According to PBEsol+DMFT, CdI2-type Te2V has a largest lasting moment of a d shell in the paramagnet of 1.090 μB, a largest instantaneous moment of a d shell of 2.159 μB and a mass enhancement of the quasiparticles of 2.049.
According to PBEsol+DMFT, Ir5Ni in P4/mmm (+1% biaxial strain in the (110) plane) has a largest lasting moment of a d shell in the paramagnet of 0.147 μB, a largest instantaneous moment of a d shell of 1.068 μB and a mass enhancement of the quasiparticles of 1.122.